Task: estimate the r2SCAN meta-GGA result for tetragonal Rh₂LaAsP (I4mm, no. 107).
Answer: ρ_calc 8.119 g/cm³, mean nearest-neighbour (NN) spacing 2.531 Å, cell length a 3.976 Å, unit cell dimension c 11.66 Å and mean bond length between the Rh site and its 4 nearest neighbours 2.417 Å

Task: estimate the r2SCAN meta-GGA result for orthorhombic Sr₃BaSbBr₅ (Imm2, no. 44) (-1.6% biaxial strain in the (010) plane).
Answer: lowest zone-center optical phonon frequency (negative if imaginary) 38.41 cm^-1, mean electronic dielectric constant ε∞ 3.915 and long-wavelength index of refraction (isotropic average) 1.979

Q: What does r2SCAN meta-GGA give for Mo2VC2 (R-3m)?
A: The E_form is -0.30 eV/atom.

Task: estimate the MS0 result for orthorhombic PbBa₂F₆ (Immm, no. 71).
Answer: mean atomic volume 19.0 Å³/atom

Q: What does r2SCAN meta-GGA give for rhombohedral AlIn₆As₆Sb (R3m, no. 160) (at 4 GPa)?
A: The cell length a is 4.230 Å, the unit cell dimension c is 72.81 Å, the ρ_calc is 5.682 g/cm³, the mean nearest-neighbour (NN) spacing is 2.569 Å, the shortest As–neighbor distance in the first coordination shell is 2.411 Å and the maximum first-shell bond length around arsenic is 2.595 Å.

Task: estimate the DFT-LDA result for cubic PtHfSi (F-43m, no. 216) (at 2.5 GPa).
Answer: computed band gap Eg 1.47 eV

Task: estimate the HSE06 hybrid DFT result for L1₂-ordered AgPt₃ (-1% uniaxial strain along [110]).
Answer: lowest zone-center optical phonon frequency (negative if imaginary) 124.5 cm^-1

Task: estimate the Stillinger-Weber (force field) result for monoclinic ordered Cd₀.₂₅Zn₀.₇₅S₀.₇₅Te₀.₂₅ (Cm, no. 8) (+1.5% uniaxial strain along [100]).
Answer: E(ε) − E(0) 1.554 meV atom⁻¹ and uniaxial stress σ (positive in tension) 1.429 GPa

Task: estimate the PBEsol+D3 result for BaLaCuS2Te (Cmcm).
Answer: E_form -1.64 eV/atom

Q: What does CHGNet 0.3.0 (machine-learned potential) give for tetragonal CuSrTeF (P4/nmm, no. 129) (-2.4% uniaxial strain along [100])?
A: The E(ε) − E(0) is 1.678 meV atom⁻¹ and the uniaxial stress σ (positive in tension) is -1.054 GPa.

Q: What does r2SCAN meta-GGA give for tetragonal GeSi₅ (I-4m2, no. 119) (-2% uniaxial strain along [110])?
A: The mean atomic volume is 20.3 Å³/atom.

Task: estimate the r2SCAN meta-GGA result for cubic MoBaO₃ (+2.4% biaxial strain in the (001) plane).
Answer: lowest zone-center optical phonon frequency (negative if imaginary) 132.9 cm^-1

Task: estimate the vdW-DF-cx result for monoclinic ZrMgNa₂Se₄ (P2/m, no. 10) (remark: doubtful).
Answer: CBM effective mass 0.46 m_e

Q: What does r2SCAN+D3(BJ) give for monoclinic LiSeO₃F (C2/m, no. 12)?
A: The CBM effective mass is 0.79 m_e.

Task: estimate the r2SCAN meta-GGA result for hexagonal Pd2Ge (P-62m) (-3% biaxial strain in the (0001) plane, other dimensions held).
Answer: density of electronic states g(E) within roughly 0.2 eV on either side of the Fermi level 0.194 states/eV per atom, E(ε) − E(0) 35.47 meV atom⁻¹ and mean in-plane normal stress in the tension-positive convention -13.56 GPa

Task: estimate the r2SCAN+rVV10 result for La2AuAl7 (P4mm).
Answer: computed band gap Eg 0.00 eV

Task: estimate the EV93 result for rhombohedral Sn₃SbO₄F₃ (R3, no. 146) (remark: doubtful).
Answer: CBM effective mass 2.52 m_e

Q: What does PET-OMAD-S (machine-learned potential) give for TaAu5 (C2/m) (at 12 GPa)?
A: The mean atomic volume is 16.1 Å³/atom.

Q: What does MACE-MPA-0 (machine-learned potential) give for rhombohedral ordered InP₀.₇₅As₀.₂₅ (R-3m, no. 166)?
A: The G_VRH is 32.64 GPa, the Young's modulus (Voigt–Reuss–Hill average) is 85.46 GPa, the C11 is 117.4 GPa, the C12 is 52.15 GPa, the C13 is 56.19 GPa and the C33 is 107.5 GPa.

Q: What does r2SCAN meta-GGA give for monoclinic K₄SiCN₄ (C2/m, no. 12)?
A: The mean separation ⟨d⟩ between carbon and its 2 closest neighbors is 1.240 Å and the mean separation ⟨d⟩ between silicon and its 2 closest neighbors is 1.598 Å.

Task: estimate the DFT-LDA result for tetragonal Al₃Co₈C (P422, no. 89) (on the lattice of W8Al3C).
Answer: density of electronic states g(E) within roughly 0.4 eV on either side of the Fermi level 1.517 states/eV per atom, DOS spin polarization near EF -70.29 % and largest atomic spin magnetic moment 1.359 Bohr magnetons

Task: estimate the HSE06 hybrid DFT result for cubic FeBaO₃ (Pm-3m, no. 221) (-2.25% biaxial strain in the (001) plane).
Answer: computed band gap Eg 0.00 eV

Q: What does DFT-LDA give for tetragonal Sc₄La (I4/mmm, no. 139) (+2.4% uniaxial strain along [001], other dimensions held)?
A: The computed band gap Eg is 0.00 eV.

Q: What does SevenNet-l3i5 (machine-learned potential) give for tetragonal Cu₄NiIr (P4/mmm, no. 123)?
A: The bulk modulus is 178 GPa.

Q: What does BEEF-vdW give for orthorhombic Hf₂Ti (Cmmm, no. 65)?
A: The density of electronic states g(E) within roughly 0.2 eV on either side of the Fermi level is 1.918 states/eV per atom.

Q: What does DFT-LDA give for K2O (Pnma)?
A: The hole eff. mass (directional harmonic avg.) is 3.064 m_e.

Task: estimate the r2SCAN meta-GGA result for tetragonal Cu₄W (I4/mmm, no. 139).
Answer: ρ_calc 11.73 g/cm³, mean nearest-neighbour (NN) spacing 2.534 Å, cell length a 2.602 Å, unit cell dimension c 18.32 Å and mean bond length between the W site and its 12 nearest neighbours 2.677 Å

Task: estimate the HSE06+D3 result for LaBrI2 (Cmcm) (-3% biaxial strain in the (010) plane).
Answer: computed smallest direct gap 3.122 eV, E(ε) − E(0) 15.15 meV atom⁻¹ and mean in-plane normal stress in the tension-positive convention -2.217 GPa

Q: What does r2SCAN meta-GGA give for tetragonal Sn₂Ru₂LaCa (P4mm, no. 99) (+4.5% biaxial strain in the (001) plane, other dimensions held) (remark: without LO-TO splitting)?
A: The maximum zone-center phonon frequency (no LO-TO splitting) is 181 cm^-1.

Q: What does DFT (PBEsol) give for MgCdZn2Te4 (R3m)?
A: The C13 is 28.18 GPa, the C33 is 78.01 GPa, the C44 is 14.32 GPa, the VRH Poisson's ratio is 0.327, the polycrystalline longitudinal elastic wave velocity vl is 3.544 km s⁻¹ and the isotropic aggregate VS is 1.798 km s⁻¹.

Q: What does BEEF-vdW give for hexagonal Hf₄AsC₂S (P-6m2, no. 187) (on the lattice of Hf4AuC2S)?
A: The computed band gap Eg is 0.00 eV.

Task: estimate the r2SCAN meta-GGA result for tetragonal Ga₆ZnSiN₈ (P-42m, no. 111) (remark: without LO-TO splitting).
Answer: maximum zone-center phonon frequency (no LO-TO splitting) 816 cm^-1